DFT results

| Compound | System | Theory | Remark | Result |
|---|---|---|---|---|
| Ga + Lu system (two neutral atoms in free space) | lowest state found, φ defined by V(r) = (Z_1Z_2e²/4πε_0r)φ(r) | scalar-relativistic r2SCAN | not checked against measurements | screening function at an interatomic distance of 1.4 Å 0.00126; screening function at an interatomic distance of 1.5 Å 0.000893; screening function at an interatomic distance of 1.6 Å 0.000628; screening function at an interatomic distance of 1.8 Å 0.000294; screening function at an interatomic distance of 2 Å 9.41e-05; screening function at an interatomic distance of 2.2 Å -3.52e-05 |
| an isolated pair of neutral Rb and Pb atoms | lowest electronic state found, the interaction energy over the bare nuclei's repulsion | scalar-relativistic r2SCAN | not checked against measurements | screening function at an interatomic distance of 0.8 Å 0.0129; screening function at an interatomic distance of 0.9 Å 0.00902; screening function at an interatomic distance of 1 Å 0.00640 |
| Ag + Ta system (two neutral atoms in free space) | lowest state found, φ defined by V(r) = (Z_1Z_2e²/4πε_0r)φ(r) | scalar-relativistic r2SCAN | not checked against measurements | screening function at an interatomic distance of 0.4 Å 0.0624; screening function at an interatomic distance of 0.45 Å 0.0485; screening function at an interatomic distance of 0.5 Å 0.0380; screening function at an interatomic distance of 0.6 Å 0.0245; screening function at an interatomic distance of 0.7 Å 0.0163; screening function at an interatomic distance of 0.8 Å 0.0108 |
| O + Rh system (two neutral atoms in free space) | lowest state found, φ defined by V(r) = (Z_1Z_2e²/4πε_0r)φ(r) | scalar-relativistic r2SCAN | not checked against measurements | screening function at an interatomic distance of 0.15 Å 0.340; screening function at an interatomic distance of 0.2 Å 0.265; screening function at an interatomic distance of 0.25 Å 0.206; screening function at an interatomic distance of 0.3 Å 0.161; screening function at an interatomic distance of 0.35 Å 0.128; screening function at an interatomic distance of 0.4 Å 0.103 |
| Ar + Sr system (two neutral atoms in free space) | lowest state found, φ defined by V(r) = (Z_1Z_2e²/4πε_0r)φ(r) | scalar-relativistic r2SCAN | not checked against measurements | screening function at an interatomic distance of 3.25 Å 5.71e-05; screening function at an interatomic distance of 3.5 Å 4.07e-05; screening function at an interatomic distance of 3.75 Å 2.83e-05; screening function at an interatomic distance of 4 Å 1.86e-05 |
| Li + Ta system (two neutral atoms in free space) | lowest state found, φ defined by V(r) = (Z_1Z_2e²/4πε_0r)φ(r) | scalar-relativistic r2SCAN | not checked against measurements | screening function at an interatomic distance of 0.4 Å 0.0873; screening function at an interatomic distance of 0.45 Å 0.0704; screening function at an interatomic distance of 0.5 Å 0.0572; screening function at an interatomic distance of 0.6 Å 0.0387 |
| Mg + Al system (two neutral atoms in free space) | lowest state found, φ defined by V(r) = (Z_1Z_2e²/4πε_0r)φ(r) | scalar-relativistic r2SCAN | not checked against measurements | screening function at an interatomic distance of 0.35 Å 0.162; screening function at an interatomic distance of 0.4 Å 0.134; screening function at an interatomic distance of 0.45 Å 0.114; screening function at an interatomic distance of 0.5 Å 0.0995; screening function at an interatomic distance of 0.6 Å 0.0753; screening function at an interatomic distance of 0.7 Å 0.0516 |
| an isolated pair of neutral Si and Sc atoms | lowest electronic state found, the interaction energy over the bare nuclei's repulsion | scalar-relativistic r2SCAN | not checked against measurements | screening function at an interatomic distance of 1.6 Å 0.00150; screening function at an interatomic distance of 1.8 Å 9.68e-05; screening function at an interatomic distance of 2 Å -0.000672; screening function at an interatomic distance of 2.2 Å -0.00107 |
| La + W system (two neutral atoms in free space) | lowest state found, φ defined by V(r) = (Z_1Z_2e²/4πε_0r)φ(r) | scalar-relativistic r2SCAN | not checked against measurements; r2SCAN's free La atom has a configuration that isn't the lowest in CCSD(T); lacks spin-orbit coupling, which matters here | screening function at an interatomic distance of 1.1 Å 0.00348; screening function at an interatomic distance of 1.2 Å 0.00240; screening function at an interatomic distance of 1.3 Å 0.00163; screening function at an interatomic distance of 1.4 Å 0.00108; screening function at an interatomic distance of 1.5 Å 0.000693; screening function at an interatomic distance of 1.6 Å 0.000417 |
| Co + Tc system (two neutral atoms in free space) | lowest state found, φ defined by V(r) = (Z_1Z_2e²/4πε_0r)φ(r) | scalar-relativistic r2SCAN | not checked against measurements; r2SCAN's free Co atom has a configuration that isn't the lowest in CCSD(T); r2SCAN's free Tc atom has a configuration that isn't the lowest in CCSD(T) | screening function at an interatomic distance of 1.5 Å 0.000455; screening function at an interatomic distance of 1.6 Å 0.000171; screening function at an interatomic distance of 1.8 Å -0.000106; screening function at an interatomic distance of 2 Å -0.000275 |
| an isolated pair of neutral Sc and Y atoms | lowest electronic state found, the interaction energy over the bare nuclei's repulsion | scalar-relativistic r2SCAN | not checked against measurements | screening function at an interatomic distance of 0.6 Å 0.0424; screening function at an interatomic distance of 0.7 Å 0.0303; screening function at an interatomic distance of 0.8 Å 0.0217; screening function at an interatomic distance of 0.9 Å 0.0153; screening function at an interatomic distance of 1 Å 0.0109; screening function at an interatomic distance of 1.1 Å 0.00788 |
| pair of neutral P atoms in vacuum | lowest state found, φ defined by V(r) = (Z_1Z_2e²/4πε_0r)φ(r) | scalar-relativistic r2SCAN | not checked against measurements | screening function at an interatomic distance of 0.9 Å 0.0255; screening function at an interatomic distance of 1 Å 0.0190; screening function at an interatomic distance of 1.1 Å 0.0135; screening function at an interatomic distance of 1.2 Å 0.00888; screening function at an interatomic distance of 1.3 Å 0.00512; screening function at an interatomic distance of 1.4 Å 0.00227 |
| Se + Tl system (two neutral atoms in free space) | lowest state found, φ defined by V(r) = (Z_1Z_2e²/4πε_0r)φ(r) | scalar-relativistic r2SCAN | not checked against measurements | screening function at an interatomic distance of 0.8 Å 0.0124; screening function at an interatomic distance of 0.9 Å 0.00854; screening function at an interatomic distance of 1 Å 0.00587 |
| Sn + Cs system (two neutral atoms in free space) | lowest state found, φ defined by V(r) = (Z_1Z_2e²/4πε_0r)φ(r) | scalar-relativistic r2SCAN | not checked against measurements | screening function at an interatomic distance of 2.4 Å 9.33e-05; screening function at an interatomic distance of 2.6 Å 1.44e-05; screening function at an interatomic distance of 2.8 Å -5.51e-05; screening function at an interatomic distance of 3 Å -0.000101 |
| Fe + Hg system (two neutral atoms in free space) | lowest state found, φ defined by V(r) = (Z_1Z_2e²/4πε_0r)φ(r) | scalar-relativistic r2SCAN | not checked against measurements | screening function at an interatomic distance of 0.35 Å 0.0873; screening function at an interatomic distance of 0.4 Å 0.0678; screening function at an interatomic distance of 0.45 Å 0.0537; screening function at an interatomic distance of 0.5 Å 0.0432; screening function at an interatomic distance of 0.6 Å 0.0279; screening function at an interatomic distance of 0.7 Å 0.0180 |
| As + Te system (two neutral atoms in free space) | lowest state found, φ defined by V(r) = (Z_1Z_2e²/4πε_0r)φ(r) | scalar-relativistic r2SCAN | not checked against measurements; the basis may hold a barely bound electron too tightly | screening function at an interatomic distance of 0.4 Å 0.0789 |
| Mg + S system (two neutral atoms in free space) | lowest state found, φ defined by V(r) = (Z_1Z_2e²/4πε_0r)φ(r) | scalar-relativistic r2SCAN | not checked against measurements | screening function at an interatomic distance of 0.125 Å 0.444; screening function at an interatomic distance of 0.15 Å 0.392; screening function at an interatomic distance of 0.2 Å 0.306; screening function at an interatomic distance of 0.25 Å 0.241; screening function at an interatomic distance of 0.3 Å 0.193; screening function at an interatomic distance of 0.35 Å 0.159 |
| an isolated pair of neutral V and Cr atoms | lowest electronic state found, the interaction energy over the bare nuclei's repulsion | scalar-relativistic r2SCAN | not checked against measurements; r2SCAN's free V atom has a configuration that isn't the lowest in CCSD(T) | screening function at an interatomic distance of 1.4 Å 0.000290; screening function at an interatomic distance of 1.5 Å 4.46e-05; screening function at an interatomic distance of 1.6 Å -0.000126; screening function at an interatomic distance of 1.8 Å -0.000238 |
| Na + Sn system (two neutral atoms in free space) | lowest state found, φ defined by V(r) = (Z_1Z_2e²/4πε_0r)φ(r) | scalar-relativistic r2SCAN | not checked against measurements | screening function at an interatomic distance of 1.2 Å 0.00609; screening function at an interatomic distance of 1.3 Å 0.00437; screening function at an interatomic distance of 1.4 Å 0.00319; screening function at an interatomic distance of 1.5 Å 0.00235; screening function at an interatomic distance of 1.6 Å 0.00174; screening function at an interatomic distance of 1.8 Å 0.000897 |
| an isolated pair of neutral Ru and La atoms | lowest electronic state found, the interaction energy over the bare nuclei's repulsion | scalar-relativistic r2SCAN | not checked against measurements; r2SCAN's free La atom has a configuration that isn't the lowest in CCSD(T) | screening function at an interatomic distance of 1.8 Å -0.000163; screening function at an interatomic distance of 2 Å -0.000305 |
| Zn + Ru system (two neutral atoms in free space) | lowest state found, φ defined by V(r) = (Z_1Z_2e²/4πε_0r)φ(r) | scalar-relativistic r2SCAN | not checked against measurements | screening function at an interatomic distance of 1.3 Å 0.00234; screening function at an interatomic distance of 1.4 Å 0.00163; screening function at an interatomic distance of 1.5 Å 0.00109; screening function at an interatomic distance of 1.6 Å 0.000707; screening function at an interatomic distance of 1.8 Å 0.000252; screening function at an interatomic distance of 2 Å 4.4e-05 |
| Kr + Pb system (two neutral atoms in free space) | lowest state found, φ defined by V(r) = (Z_1Z_2e²/4πε_0r)φ(r) | scalar-relativistic r2SCAN | not checked against measurements; lacks spin-orbit coupling, which matters here | screening function at an interatomic distance of 1.8 Å 0.000566; screening function at an interatomic distance of 2 Å 0.000306; screening function at an interatomic distance of 2.2 Å 0.000158; screening function at an interatomic distance of 2.4 Å 7.61e-05; screening function at an interatomic distance of 2.6 Å 3.17e-05; screening function at an interatomic distance of 2.8 Å 8.86e-06 |
| Cl + Os system (two neutral atoms in free space) | lowest state found, φ defined by V(r) = (Z_1Z_2e²/4πε_0r)φ(r) | scalar-relativistic r2SCAN | not checked against measurements | screening function at an interatomic distance of 0.7 Å 0.0216; screening function at an interatomic distance of 0.8 Å 0.0149; screening function at an interatomic distance of 0.9 Å 0.0102 |
| Ar + Ti system (two neutral atoms in free space) | lowest state found, φ defined by V(r) = (Z_1Z_2e²/4πε_0r)φ(r) | scalar-relativistic r2SCAN | not checked against measurements; r2SCAN's free Ti atom has a configuration that isn't the lowest in CCSD(T) | screening function at an interatomic distance of 1.4 Å 0.00468; screening function at an interatomic distance of 1.5 Å 0.00346; screening function at an interatomic distance of 1.6 Å 0.00253; screening function at an interatomic distance of 1.8 Å 0.00133; screening function at an interatomic distance of 2 Å 0.000653; screening function at an interatomic distance of 2.2 Å 0.000310 |
| an isolated pair of neutral P and K atoms | lowest electronic state found, the interaction energy over the bare nuclei's repulsion | scalar-relativistic r2SCAN | not checked against measurements | screening function at an interatomic distance of 1.6 Å 0.00268; screening function at an interatomic distance of 1.8 Å 0.00150; screening function at an interatomic distance of 2 Å 0.000878; screening function at an interatomic distance of 2.2 Å 0.000158; screening function at an interatomic distance of 2.4 Å -0.000337; screening function at an interatomic distance of 2.6 Å -0.000620 |
| Si + Pt system (two neutral atoms in free space) | lowest state found, φ defined by V(r) = (Z_1Z_2e²/4πε_0r)φ(r) | scalar-relativistic r2SCAN | not checked against measurements; lacks spin-orbit coupling, which matters here | screening function at an interatomic distance of 0.9 Å 0.0111; screening function at an interatomic distance of 1 Å 0.00761; screening function at an interatomic distance of 1.1 Å 0.00511; screening function at an interatomic distance of 1.2 Å 0.00335; screening function at an interatomic distance of 1.3 Å 0.00208; screening function at an interatomic distance of 1.4 Å 0.00117 |
| Ni + Rh system (two neutral atoms in free space) | lowest state found, φ defined by V(r) = (Z_1Z_2e²/4πε_0r)φ(r) | scalar-relativistic r2SCAN | not checked against measurements | screening function at an interatomic distance of 0.3 Å 0.133; screening function at an interatomic distance of 0.35 Å 0.104; screening function at an interatomic distance of 0.4 Å 0.0824; screening function at an interatomic distance of 0.45 Å 0.0663; screening function at an interatomic distance of 0.5 Å 0.0541; screening function at an interatomic distance of 0.6 Å 0.0341 |
| P + I system (two neutral atoms in free space) | lowest state found, φ defined by V(r) = (Z_1Z_2e²/4πε_0r)φ(r) | scalar-relativistic r2SCAN | not checked against measurements | screening function at an interatomic distance of 2 Å -0.000176; screening function at an interatomic distance of 2.2 Å -0.000456 |
| Y + Sn system (two neutral atoms in free space) | lowest state found, φ defined by V(r) = (Z_1Z_2e²/4πε_0r)φ(r) | scalar-relativistic r2SCAN | not checked against measurements | screening function at an interatomic distance of 0.7 Å 0.0244; screening function at an interatomic distance of 0.8 Å 0.0167; screening function at an interatomic distance of 0.9 Å 0.0116; screening function at an interatomic distance of 1 Å 0.00831; screening function at an interatomic distance of 1.1 Å 0.00608; screening function at an interatomic distance of 1.2 Å 0.00450 |
| In + La system (two neutral atoms in free space) | lowest state found, φ defined by V(r) = (Z_1Z_2e²/4πε_0r)φ(r) | scalar-relativistic r2SCAN | not checked against measurements; r2SCAN's free La atom has a configuration that isn't the lowest in CCSD(T) | screening function at an interatomic distance of 1.8 Å 0.000615; screening function at an interatomic distance of 2 Å 0.000290; screening function at an interatomic distance of 2.2 Å 0.000109; screening function at an interatomic distance of 2.4 Å 8.05e-06; screening function at an interatomic distance of 2.6 Å -6.53e-05; screening function at an interatomic distance of 2.8 Å -0.000108 |
| an isolated pair of neutral Rb and Ru atoms | lowest electronic state found, the interaction energy over the bare nuclei's repulsion | scalar-relativistic r2SCAN | not checked against measurements | screening function at an interatomic distance of 0.7 Å 0.0238; screening function at an interatomic distance of 0.8 Å 0.0169; screening function at an interatomic distance of 0.9 Å 0.0118; screening function at an interatomic distance of 1 Å 0.00813; screening function at an interatomic distance of 1.1 Å 0.00562; screening function at an interatomic distance of 1.2 Å 0.00389 |
| an isolated pair of neutral Rb and Zr atoms | lowest electronic state found, the interaction energy over the bare nuclei's repulsion | scalar-relativistic r2SCAN | not checked against measurements; r2SCAN's free Zr atom has a configuration that isn't the lowest in CCSD(T) | screening function at an interatomic distance of 3 Å -5.28e-05 |